Calculated properties

Crystal  Case  Method  Remark  Result
fluorinated β-phase Ga2O3(010) with 11.6 F per square nanometre  ligand transfer F* + GeCl4 → Cl* + GeFCl3, which hands Cl to a top Ga atom (originally bonded to 3 F and 2 O), 1.37 nm² surface cell  HSE06-D3(BJ)//r2SCAN+rVV10  not checked against measurements; the surface is metastable, as it has a lower form  relative energy of the most stable bound configuration found, referenced to the separated reactants -1.31 eV
HfF4 (100) surface  ligand transfer F* + TiCl4 → Cl* + TiFCl3, which hands Cl to a top Hf atom (originally bonded to 6 F; already with 1 Cl in place of as many F), 1.52 nm² surface cell  RPBE//r2SCAN+rVV10  not checked against measurements  relative energy of the most stable bound configuration found, referenced to the separated reactants 1.29 eV; ΔE_reaction, most strongly bound state found to noninteracting products -0.88 eV
amorphous HfO2 with 6.7 F per nm²  ligand transfer F* + AlCl(CH3)2 → CH3* + AlFCl(CH3), which hands CH3 to a top Hf atom (originally bonded to 5 F and 1 O), 1.19 nm² cell  RPBE//r2SCAN+rVV10  not checked against measurements; one patch of a glass that a learned potential made; the surface is metastable, as it has a lower form  relative energy of the most stable bound configuration found, referenced to the separated reactants -0.46 eV; ΔE_reaction, most strongly bound state found to noninteracting products 0.90 eV
fivefold-coordinated site on GaF3(01-12)  ligand transfer F* + SiCl3(CH3) → Cl* + SiFCl2(CH3), which hands Cl to a top Ga atom (originally bonded to 5 F), 2.01 nm² surface cell  ωB97M-V//r2SCAN+rVV10  not checked against measurements  relative energy of the most stable bound configuration found, referenced to the separated reactants -1.59 eV
CaF2 (111) surface  ligand transfer F* + TiCl4 → Cl* + TiFCl3, which hands Cl to a top Ca atom (originally bonded to 7 F), 1.52 nm² surface cell  HSE06-D3(BJ)//r2SCAN+rVV10  not checked against measurements  relative energy of the most stable bound configuration found, referenced to the separated reactants -1.84 eV; ΔE_reaction, most strongly bound state found to noninteracting products 1.37 eV
α-AlF3(01-12) at its fivefold site  ligand transfer F* + AlCl(CH3)2 → CH3* + AlFCl(CH3), which hands CH3 to a top Al atom (originally bonded to 5 F), 1.92 nm² cell  ωB97M-V//r2SCAN+rVV10  not checked against measurements  relative energy of the most stable bound configuration found, referenced to the separated reactants -2.22 eV; ΔE_reaction, most strongly bound state found to noninteracting products 3.07 eV
ZnF2 (110) surface  ligand transfer F* + GaCl3 → Cl* + GaFCl2, which hands Cl to a top Zn atom (originally bonded to 5 F), 1.65 nm² surface cell  RPBE//r2SCAN+rVV10  not checked against measurements  relative energy of the most stable bound configuration found, referenced to the separated reactants -0.45 eV; ΔE_reaction, most strongly bound state found to noninteracting products 0.70 eV
F-terminated α-Al2O3(0001) (10.2 F/nm²)  ligand transfer F* + B(CH3)3 → CH3* + BF(CH3)2, which hands CH3 to a top Al atom (originally bonded to 2 O and 2 F), 1.37 nm² surface cell  RPBE//r2SCAN+rVV10  not checked against measurements; the starting site has a lower form  relative energy of the most stable bound configuration found, referenced to the separated reactants 0.11 eV; ΔE_reaction, most strongly bound state found to noninteracting products -0.01 eV